Calculated properties

According to PET-OMat-S (machine-learned potential), YScGe [P4/nmm] (remark: without LO-TO splitting) has an ω_max(Γ) of 256 cm-1. At the HSE06 level, orthorhombic MgScPt [Cmcm, No. 63] (biaxial ε∥ = -4.5%, (001) plane) (remark: without LO-TO splitting) shows an ω_max(Γ) of 357 cm-1. At the PET-MAD-S 1.6 (machine-learned potential) level, chalcopyrite AgInSe2 shows a lowest optical phonon frequency at Γ (imaginary shown as negative) of 13.28 cm-1. At the r2SCAN level, monoclinic B2ClBr5 [Pm, No. 6] (remark: doubtful) shows a direction-averaged hole mass mh (harmonic mean) of 2.981 m_0. According to LDA, stannite Cu2CdSnS4 [I-42m] has an E_f of -0.52 eV/atom. At the DSH level, rhombohedral LiYSe2 [R-3m, No. 166] (fixed LiYS2 cell) shows a theoretical direct gap Eg,dir of 3.464 eV. At the SevenNet-l3i5 (machine-learned potential) level, Au2Ag2SnSb [I4mm] (on the lattice of Au2Cu2SnSb) shows a lowest optical phonon frequency at Γ (imaginary shown as negative) of 48.34 cm-1. According to r2SCAN, tetragonal ScAl5N6 [P-4m2, No. 115] (biaxial ε∥ = +0.8%, (110) plane) has a lattice strain Δd/d0 of the (110) planes of -0.926 %.